Q: What does PBEsol give for Si on the Al site at the coincidence interface between Al₃Sc(111) and Ta-terminated TaN(0001) in the WC structure (area per solute 0.87 nm², supercell with 1:4 surface cells, rotation angle 0°, in-plane strains in TaN of -1.6% and -1.6%) (remark: the same calculation in r2SCAN missed its lab check; an idealized interface, with no sites tried inside the TaN; the conductor would break within itself first)?
A: The Rice-Wang change in the work of separation per solute atom (negative if embrittling) (solute on the Al3Sc fracture surface) is -0.18 eV.

Q: What does r2SCAN give for O at the [1̄11] Σ13 (431) symmetric tilt grain boundary in fcc Cu (one segregated atom for every 0.98 nm² of boundary) (remark: only its sign was checked against measurements)?
A: The Rice-Wang change in the work of separation per solute atom (negative if embrittling) (solute at its most stable site on either fracture surface) is -0.87 eV and the change in the work of separation per area (solute at its most stable site on either fracture surface) is -0.14 J/m².

Task: estimate the PBEsol result for N solute at the hcp Ru Σ7 (0001) twist grain boundary (one segregated atom for every 1.33 nm² of boundary) (remark: only its sign in r2SCAN was checked against measurements).
Answer: Rice-Wang change in the work of separation per solute atom (negative if embrittling) (solute at its most stable site on either fracture surface) -1.52 eV

Q: What does r2SCAN give for substitutional Ta on Si sites at the (112)[11̄0] symmetric tilt grain boundary of C11b-MoSi₂ (one segregated atom for every 0.82 nm² of boundary) (remark: not checked against measurements)?
A: The Rice-Wang change in the work of separation per solute atom (negative if embrittling) (solute at its most stable site on either fracture surface) is 0.27 eV, the change in the work of separation per area (solute at its most stable site on either fracture surface) is 0.05 J/m² and the free-surface segregation energy from a substitutional site in bulk MoSi2 (negative if bound) (solute at its most stable site on either fracture surface) is -1.89 eV.

Q: What does PBEsol give for tungsten at the coincidence-lattice interface between Ru(0001) and the N-terminated (0001̄) face of wurtzite-structure AlN (area per solute 0.76 nm², supercell with 4:3 surface cells, rotation angle 30°, in-plane strains in AlN of 0.5% and 0.5%) (remark: the same calculation in r2SCAN missed its lab check; an idealized interface, with no sites tried inside the AlN; includes a transfer of charge that parted faces wouldn't have)?
A: The Rice-Wang change in the work of separation per solute atom (negative if embrittling) (solute on the AlN fracture surface) is -1.69 eV.

Task: estimate the RPBE result for S substituting for Ni at the (011) twin boundary in MnP-type NiSi (one solute atom per 0.66 nm²) (remark: not checked against measurements).
Answer: Rice-Wang change in the work of separation per solute atom (negative if embrittling) (solute at its most stable site on either fracture surface) -3.34 eV

Task: estimate the RPBE result for C substituting for Si at the (211) twin boundary in C11b WSi2 (one solute atom per 0.85 nm²) (remark: not checked against measurements).
Answer: Rice-Wang change in the work of separation per solute atom (negative if embrittling) (solute at its most stable site on either fracture surface) 0.18 eV

Q: What does PBEsol give for NiAl (CsCl prototype), Σ5 (310)[001] symmetric tilt GB, Co on Ni site (one segregated atom for every 0.78 nm² of boundary) (remark: not checked against measurements)?
A: The Rice-Wang change in the work of separation per solute atom (negative if embrittling) (solute at its most stable site on either fracture surface) is 0.07 eV.

Q: What does PBEsol give for P-doped Σ5 (001) twist grain boundary in bcc Mo (one segregated atom for every 0.99 nm² of boundary) (remark: only its sign in r2SCAN was checked against measurements)?
A: The Rice-Wang change in the work of separation per solute atom (negative if embrittling) (solute left where the cleavage finds it) is -0.94 eV.

Q: What does r2SCAN give for F segregant at the Ti-terminated Mo(110)/TiN(111) coincidence interface (area per solute 0.98 nm², supercell with 14:13 surface cells, rotation angle 0.8°, in-plane strains in TiN of 0.2% and -2.7%) (remark: this method missed its lab check; an idealized interface, with no sites tried inside the TiN)?
A: The Rice-Wang change in the work of separation per solute atom (negative if embrittling) (solute on the TiN fracture surface) is -3.50 eV and the change in the work of separation per area (solute on the TiN fracture surface) is -0.57 J/m².

Task: estimate the RPBE result for B solute atom at a CSL interface of Mo(110) and Ru(0001) (one impurity atom per 1.05 nm², near-coincidence match of 15:16 surface cells, in-plane rotation 24.7°, misfit accommodated by straining the ruthenium 3% and 0.9%) (remark: the same calculation in r2SCAN missed its lab check; an idealized interface, with no sites tried inside the Ru).
Answer: Rice-Wang change in the work of separation per solute atom (negative if embrittling) (solute on the Ru fracture surface) -0.01 eV

Task: estimate the PBEsol result for Co solute at the Σ9(114)[11̄0] STGB in fcc Rh (one segregated atom for every 1.23 nm² of boundary) (remark: only its sign in r2SCAN was checked against measurements; the fracture surfaces are metastable).
Answer: Rice-Wang change in the work of separation per solute atom (negative if embrittling) (solute left where the cleavage finds it) 0.06 eV